Computed values

## Al3As2B2P3 (R3m), neutral Al vacancy defect (Vac_Al) (next to 4 P), cell size N_atoms = 70
optB88-vdW results
remark: doubtful: the moment doesn't fit the electron count, so bands are partly filled on this k-mesh
net μ_spin per cell: 0.501 μB
maximum spin magnetic moment on a single atom: 0.052 μB

## Cd2HgSeTe2 (P3m1), neutral Cd vacancy defect (Vac_Cd) (next to 4 Se), cell size N_atoms = 36
TM results
remark: doubtful: the moment doesn't fit the electron count, so bands are partly filled on this k-mesh
net μ_spin per cell: 0.894 μB
maximum spin magnetic moment on a single atom: 0.101 μB

## triclinic CaO5Si2, Bi at the Si position (Bi_Si) (site 2 of 5), 1/8 substitution
DFT (r2SCAN) results
net μ_spin per cell: 1 μB
maximum spin magnetic moment on a single atom: 0.160 μB

## Nb3Al2C (P4132), Cr substituting for Nb, 8.33% Cr
MS-PBEl results
remark: doubtful: the moment doesn't fit the electron count, so bands are partly filled on this k-mesh
net μ_spin per cell: 1.726 μB
maximum spin magnetic moment on a single atom: 2.281 μB

## tetragonal SrHfO3 (I4/mcm), Co substituting for Hf, 1 in 6
DD-r2SCANH results
net μ_spin per cell: 1 μB

## galena (PbS) (Fm-3m), Ge substituting for S, 1 in 16
SOGGA results
remark: doubtful
net μ_spin per cell: 0.253 μB
maximum spin magnetic moment on a single atom: 0.050 μB

## GaInO3 II, Mo at the In position (Mo_In), 1/6 substitution
TASK results
net μ_spin per cell: 3.002 μB
maximum spin magnetic moment on a single atom: 2.671 μB

## As2BK3 (C2/c), Te at the As position (Te_As), 1/8 substitution
r2SCAN+D3(BJ)-ATM results
net μ_spin per cell: 1 μB
maximum spin magnetic moment on a single atom: 0.254 μB

## Al5As3GaSb3 (Pm), Ti at the Al position (Ti_Al) (site 2 of 5), 1/20 substitution
DFT-PBEsol results
net μ_spin per cell: 1 μB
maximum spin magnetic moment on a single atom: 0.772 μB

## post-perovskite GeMnO3, neutral Mn vacancy defect (Vac_Mn), cell size N_atoms = 30
r2SCAN-L results
remark: not the ground state
net μ_spin per cell: 23 μB
maximum spin magnetic moment on a single atom: 4.335 μB

## BaCaFeO6Sr (F-43m), K at the Ca position (K_Ca), 1/4 substitution
HISS results
net μ_spin per cell: 13 μB
maximum spin magnetic moment on a single atom: 2.902 μB

## Br3CuFeI (P1), S at the Br position (S_Br) (site 2 of 3), 1/12 substitution
DFT (r2SCAN) results
net μ_spin per cell: 1 μB
maximum spin magnetic moment on a single atom: 3.760 μB